| crystal | space group | functional | remark | result |
|---|---|---|---|---|
| orthorhombic KCuO₂(010) with a trigonal La₂O₃(0001) overlayer | - | r2SCAN+rVV10 | - | work of separation 0.288 J m⁻²; shortest nearest-neighbor distance across the interface 2.56 Å; dipole-induced potential shift at the interface 2.09 eV |
| a-HfSiO₄–Au₃La interface | - | r2SCAN with HSE06 band edges | a learned potential made the glass; doubtful | EF − Ev at the interface 4.88 eV |
| LaRuSi | P4/nmm | r²SCAN | - | enthalpy of formation -0.85 eV/atom |
| R-3m Bi4Se3(0001) on P21/c XeF3(10-1) | - | r2SCAN+rVV10 with HSE06 band edges | this method failed a lab check: a barrier's change between two metals on one substrate | Ec − EF at the interface 0.296 eV; EF − Ev at the interface 3.93 eV |
| L-Mg₂NF(100) with a cubic ScAl₃(100) overlayer, coincidence cell 3 | - | r2SCAN+rVV10 | - | shortest nearest-neighbor distance across the interface 1.96 Å; dipole-induced potential shift at the interface 2.31 eV |
| cubic AgSbF₆(100) with a face-centered cubic Au(100) overlayer, coincidence cell 3 | - | r2SCAN+rVV10 | - | shortest nearest-neighbor distance across the interface 2.73 Å; dipole-induced potential shift at the interface -0.953 eV |
| orthorhombic SrZnO₂(001) with a cubic ZnGa₂O₄(111) overlayer | - | r2SCAN+rVV10 | - | work of separation 2.00 J m⁻²; shortest nearest-neighbor distance across the interface 1.82 Å; dipole-induced potential shift at the interface -0.0402 eV |
| rhombohedral Bi₂Te₃(0001) covered by hexagonal WS₂(0001) | - | r2SCAN+rVV10 with HSE06 band edges | - | valence band discontinuity ΔEv (positive if higher in the film) -0.255 eV; conduction band discontinuity ΔEc (positive if higher in the film) 0.987 eV |
| Fm-3m CaSe(100) on P63/mmc WSe2(0001) | - | r2SCAN+rVV10 | - | work of separation 0.326 J m⁻²; shortest nearest-neighbor distance across the interface 3.66 Å; dipole-induced potential shift at the interface -0.0676 eV |
| Cmcm NaAlF4(010) on Immm Rb2PtS2(001) | - | r2SCAN+rVV10 with HSE06 band edges | - | valence band discontinuity ΔEv (positive if higher in the film) -6.70 eV; conduction band discontinuity ΔEc (positive if higher in the film) 0.183 eV |
| wurtzite-derived Zn₂PN₃(100) with a Fe2P-type Pd₂Si(112̄1) overlayer | - | r2SCAN+rVV10 | this method failed a lab check: work of separation | work of separation 1.80 J m⁻² |
| cubic LiCl(100) with a cubic antiperovskite K₃OI(100) overlayer | - | r2SCAN+rVV10 | - | work of separation 0.714 J m⁻²; shortest nearest-neighbor distance across the interface 1.90 Å; dipole-induced potential shift at the interface -3.17 eV |
| CaO₃ | Aea2 | r2SCAN+rVV10 | - | net magnetization 0.00 Bohr magnetons per atom |
| tetragonal CuGaSe₂(103) covered by hexagonal K₃As(101̄0) | - | r2SCAN+rVV10 with HSE06 band edges | - | valence band discontinuity ΔEv (positive if higher in the film) 0.524 eV; conduction band discontinuity ΔEc (positive if higher in the film) -0.111 eV |
| rhombohedral InF₃(0001) with a face-centered cubic Al(111) overlayer | - | r2SCAN+rVV10 | - | shortest nearest-neighbor distance across the interface 1.77 Å; dipole-induced potential shift at the interface -0.789 eV |
| HfO₂(100) (polar orthorhombic hafnia structure) covered by Cd(0001) | - | r2SCAN+rVV10 | this method failed a lab check: a work of adhesion's change between two substrates | work of separation 0.500 J m⁻²; adhesion energy Wad (capped at twice the metal's surface energy) 0.497 J m⁻²; wetting angle θ 85.3 deg |